According to rMS-RPBEl, Zr substituting for Ti in Ti2NbIn (Fm-3m) (1 in 16) (remark: doubtful: it includes the strain energy of another functional's geometry) has a substitution energy of 0.23 eV.